At the r2SCAN level, Sc₄RuZnGa₂ [R3̄m] shows a N_3d(EF) of Sc in states/(eV·Sc atom) of 0.59, a N_4d(EF) of Ru in states/(eV·Ru atom) of 0.33, a N_3d(EF) of Zn in states/(eV·Zn atom) of 0.011, a N_4s(EF) of Ga in states/(eV·Ga atom) of 0.025 and a N_4p(EF) of Ga in states/(eV·Ga atom) of 0.16.

At the r2SCAN level, Ca₂Au₃As [Fmmm] shows a N_3d(EF) of Ca in states/(eV·Ca atom) of 0.31, a N_5d(EF) of Au in states/(eV·Au atom) of 0.071, a N_4s(EF) of As in states/(eV·As atom) of 0.020 and a N_4p(EF) of As in states/(eV·As atom) of 0.36.

At the r2SCAN level, Co₃Ir [Pnma] shows a N_3d(EF) of Co in states/(eV·Co atom) of 0.72 and a N_5d(EF) of Ir in states/(eV·Ir atom) of 0.56.

At the r2SCAN+rVV10 level, La2YSb3 [P-3m1] shows a N_5d(EF) of La in states/(eV·La atom) of 0.098, a N_4f(EF) of La in states/(eV·La atom) of 0.024, a N_4d(EF) of Y in states/(eV·Y atom) of 0.082, a N_5s(EF) of Sb in states/(eV·Sb atom) of 0.00 and a N_5p(EF) of Sb in states/(eV·Sb atom) of 0.077.

According to r2SCAN+rVV10, CsCuAmS₃ [Cmcm] has a N_3d(EF) of Cu in states/(eV·Cu atom) of 0.31, a N_6d(EF) of Am in states/(eV·Am atom) of 0.077, a N_5f(EF) of Am in states/(eV·Am atom) of 1.14 and a N_3p(EF) of S in states/(eV·S atom) of 0.28.

According to r2SCAN, Ag₆Au₅Sn [Immm] has a N_4d(EF) of Ag in states/(eV·Ag atom) of 0.046, a N_5d(EF) of Au in states/(eV·Au atom) of 0.075, a N_5s(EF) of Sn in states/(eV·Sn atom) of 0.095 and a N_5p(EF) of Sn in states/(eV·Sn atom) of 0.54.

According to r2SCAN, Sr2PdAgP2 [P-6m2] has a N_4d(EF) of Sr in states/(eV·Sr atom) of 0.096, a N_4d(EF) of Pd in states/(eV·Pd atom) of 0.23, a N_4d(EF) of Ag in states/(eV·Ag atom) of 0.079 and a N_3p(EF) of P in states/(eV·P atom) of 0.30.

According to r2SCAN, Y₂RhZn [P4/mmm] has a N_4d(EF) of Y in states/(eV·Y atom) of 0.64, a N_4d(EF) of Rh in states/(eV·Rh atom) of 0.48 and a N_3d(EF) of Zn in states/(eV·Zn atom) of 0.013.